HSE06 with spin-orbit coupling predicts that PbC2N2H7I2Br in P1 has a HSE06 Rashba fraction of the CBM spin texture of 98 % and a proportion of Rashba-type spin texture at the VB edge calculated with HSE06 of 84 %.
r2SCAN gives Cs4Tl2Ti2O7 in P21/c a crystallographic density Dx of 5.03 g cm⁻³, an E_hull (compound itself excluded from the hull) of 26 meV/atom and a cohesive energy Ec of 4.61 eV atom⁻¹.
r2SCAN gives orthorhombic PdSiSe in Pca2₁ a crystallographic density Dx of 6.61 g cm⁻³, an E_hull (compound itself excluded from the hull) of 137 meV/atom and a cohesive energy Ec of 4.23 eV atom⁻¹.
r2SCAN predicts that CsBa2Pd2Si15 in I-4 has a shear modulus μ of 39 GPa and a tensile modulus of 100 GPa.
PBEsol gives rhombohedral AgNb₃Ru₃Te₈ in R3 a volume per atom of 23.6 Å³/atom.
a photodiode's simulation (drift-diffusion, with HSE06's gap and AMSET on r²SCAN's bands) gives IrP2 in Pbca (wavelength: 630, thickness: 600, diameter: 10, bias: 0.5, gap: HSE06, bands: semilocal) a quantum efficiency under 630 nm illumination of 32 %.
r²SCAN+rVV10 gives trigonal PbBi₄Se in P3m1 a magnetic moment per atom of 0.00 μB per atom.
r2SCAN predicts that the (01-12) surface of Bi2CoFeO6 in R3 has a specific surface energy of 0.75 J/m^2.